Simulation summary

## SnCoMn2 in F-43m, ε_biax = +2% in the (111) plane
PBEsol results
remark: doubtful
lowest Γ-point phonon frequency excluding acoustic modes (imaginary reported as negative): 177.0 cm-1

## β-lead dioxide in P42/mnm, (110) plane strained biaxially by +1.5%, remaining dimensions unchanged
r2SCAN results
lowest Γ-point phonon frequency excluding acoustic modes (imaginary reported as negative): 74.63 cm-1